{"formula": "reaction Ir(EtCp)(chd)(g) + 3/4 O2(g) → Ir(s) + cyclo[C(CHCH3)CHCHCHCH](g) + C6H6(g) + 3/2 H2O(g)", "case": "chd: 1,3-cyclohexadiene", "xc": "r²SCAN+rVV10//rev-vdW-DF2", "remark": "this method missed its lab check, putting depositions too far uphill", "electronic reaction energy ΔEr [eV]": -3.01, "Gibbs free energy change at 200 °C for gaseous reactants and products each at 1 bar [eV]": -4.51, "Gibbs free energy change at 300 °C for gaseous reactants and products each at 1 bar [eV]": -4.81, "Gibbs free energy change at 400 °C for gaseous reactants and products each at 1 bar [eV]": -5.10}
{"formula": "reaction 5 Ti(CH3CH(CH3)O)4(g) + 3 SiH3N(CH3)2(g) → Ti5Si3(s) + 20 CH3C(CH3)O(g) + 3 CH3NCH2(g) + 16 H2(g)", "xc": "optB88-vdW//rev-vdW-DF2", "remark": "this method missed its lab check, putting depositions too far uphill", "electronic reaction energy ΔEr [eV]": 35.36, "Gibbs free energy change at 200 °C for gaseous reactants and products each at 1 bar [eV]": 8.97, "Gibbs free energy change at 300 °C for gaseous reactants and products each at 1 bar [eV]": 4.35, "Gibbs free energy change at 400 °C for gaseous reactants and products each at 1 bar [eV]": -0.28}
{"formula": "reaction Ti(N(CH3)2)2Cl2(g) → 1/2 TiN(s) + C(s) + 1/2 TiCl4(g) + 3/4 N2(g) + 3 CH4(g)", "xc": "optB88-vdW//rev-vdW-DF2", "remark": "this method missed its lab check, putting depositions too far uphill", "electronic reaction energy ΔEr [eV]": -1.69, "Gibbs free energy change at 200 °C for gaseous reactants and products each at 1 bar [eV]": -3.89, "Gibbs free energy change at 300 °C for gaseous reactants and products each at 1 bar [eV]": -4.29, "Gibbs free energy change at 400 °C for gaseous reactants and products each at 1 bar [eV]": -4.68}
{"formula": "the reaction Rh(acac)(cod)(g) + 67/6 O3(g) → Rh(s) + 13 CO2(g) + 19/2 H2O(g)", "case": "acac: acetylacetonate, cod: 1,5-cyclooctadiene", "xc": "RPBE//rev-vdW-DF2", "remark": "this method missed its lab check, putting depositions too far uphill", "electronic reaction energy ΔEr [eV]": -85.03, "Gibbs free energy change at 200 °C for gaseous reactants and products each at 1 bar [eV]": -91.79, "Gibbs free energy change at 300 °C for gaseous reactants and products each at 1 bar [eV]": -93.27, "Gibbs free energy change at 400 °C for gaseous reactants and products each at 1 bar [eV]": -94.74}
{"formula": "reaction ZrF4(g) + 4 SiH2I2(g) → ZrSi2(s) + 2 SiF2(g) + 4 H2(g) + 8 I(g)", "xc": "optB88-vdW//rev-vdW-DF2", "remark": "this method missed its lab check, putting depositions too far uphill", "electronic reaction energy ΔEr [eV]": 16.28, "Gibbs free energy change at 200 °C for gaseous reactants and products each at 1 bar [eV]": 11.68, "Gibbs free energy change at 300 °C for gaseous reactants and products each at 1 bar [eV]": 10.75, "Gibbs free energy change at 400 °C for gaseous reactants and products each at 1 bar [eV]": 9.81}
{"formula": "reaction 5 Mo(CO)6(g) + 3 SiHCl3(g) + 3 H2(g) → Mo5Si3(s) + 30 CO(g) + 9 HCl(g)", "xc": "rev-vdW-DF2", "remark": "this method missed its lab check, putting depositions too far uphill", "electronic reaction energy ΔEr [eV]": 28.99, "Gibbs free energy change at 200 °C for gaseous reactants and products each at 1 bar [eV]": 8.23, "Gibbs free energy change at 300 °C for gaseous reactants and products each at 1 bar [eV]": 4.25, "Gibbs free energy change at 400 °C for gaseous reactants and products each at 1 bar [eV]": 0.34}
{"formula": "reaction 2 Co(acac)3(g) + 11 Si2Cl6(g) → Co2Si(s) + 21 SiCl2(g) + 9 C2H2(g) + 12 CO(g) + 24 HCl(g)", "case": "acac: acetylacetonate", "xc": "r²SCAN+rVV10//rev-vdW-DF2", "remark": "this method missed its lab check, putting depositions too far uphill", "electronic reaction energy ΔEr [eV]": 100.33, "Gibbs free energy change at 200 °C for gaseous reactants and products each at 1 bar [eV]": 54.55, "Gibbs free energy change at 300 °C for gaseous reactants and products each at 1 bar [eV]": 46.20, "Gibbs free energy change at 400 °C for gaseous reactants and products each at 1 bar [eV]": 37.89}
{"formula": "reaction Ti(CH3)2Cp2(g) + Si2H6(g) → TiSi2(s) + 4 CH3CCH(g) + 3 H2(g)", "xc": "RPBE//rev-vdW-DF2", "remark": "this method missed its lab check, putting depositions too far uphill", "electronic reaction energy ΔEr [eV]": 4.86, "Gibbs free energy change at 200 °C for gaseous reactants and products each at 1 bar [eV]": 0.91, "Gibbs free energy change at 300 °C for gaseous reactants and products each at 1 bar [eV]": 0.17, "Gibbs free energy change at 400 °C for gaseous reactants and products each at 1 bar [eV]": -0.57}
{"formula": "reaction Cu(hfac)(cod)(g) + 3/2 [Al(CH3)2Cl]2(g) + 10 H2(g) → CuAl(s) + 2 Al(CH3)3(g) + cod(g) + CH3CCH(g) + C2H4(g) + 3 HCl(g) + 2 H2O(g) + 6 HF(g)", "case": "cod: 1,5-cyclooctadiene, hfac: hexafluoroacetylacetonate", "xc": "optB88-vdW//rev-vdW-DF2", "remark": "this method missed its lab check, putting depositions too far uphill", "electronic reaction energy ΔEr [eV]": 3.05, "Gibbs free energy change at 200 °C for gaseous reactants and products each at 1 bar [eV]": 0.19, "Gibbs free energy change at 300 °C for gaseous reactants and products each at 1 bar [eV]": -0.61, "Gibbs free energy change at 400 °C for gaseous reactants and products each at 1 bar [eV]": -1.37}
{"formula": "reaction of MoO2F2 gas with 3 CH3OH gas to form solid molybdenum, 3 HCHO(g), 2 H2O(g) and 2 HF(g)", "xc": "RPBE//rev-vdW-DF2", "remark": "this method missed its lab check, putting depositions too far uphill", "electronic reaction energy ΔEr [eV]": 3.96, "Gibbs free energy change at 200 °C for gaseous reactants and products each at 1 bar [eV]": 1.72, "Gibbs free energy change at 300 °C for gaseous reactants and products each at 1 bar [eV]": 1.32, "Gibbs free energy change at 400 °C for gaseous reactants and products each at 1 bar [eV]": 0.92}
{"formula": "reaction 5 Ni(CH2CHCH2)Cp(g) + 8 AlCl3(g) + 29/2 H2(g) → Ni5Al3(s) + 5 AlCp(g) + 5 C2H2(g) + 5 CH4(g) + 24 HCl(g)", "xc": "optB88-vdW//rev-vdW-DF2", "remark": "this method missed its lab check, putting depositions too far uphill", "electronic reaction energy ΔEr [eV]": 27.79, "Gibbs free energy change at 200 °C for gaseous reactants and products each at 1 bar [eV]": 19.42, "Gibbs free energy change at 300 °C for gaseous reactants and products each at 1 bar [eV]": 17.68, "Gibbs free energy change at 400 °C for gaseous reactants and products each at 1 bar [eV]": 15.98}
{"formula": "ScI3 + SiH2Cl2 reaction ScI3(g) + 5/2 SiH2Cl2(g) → ScSi(s) + 3/2 SiI2(g) + 5 HCl(g)", "xc": "optB88-vdW//rev-vdW-DF2", "remark": "this method missed its lab check, putting depositions too far uphill", "electronic reaction energy ΔEr [eV]": 6.31, "Gibbs free energy change at 200 °C for gaseous reactants and products each at 1 bar [eV]": 4.40, "Gibbs free energy change at 300 °C for gaseous reactants and products each at 1 bar [eV]": 4.03, "Gibbs free energy change at 400 °C for gaseous reactants and products each at 1 bar [eV]": 3.66}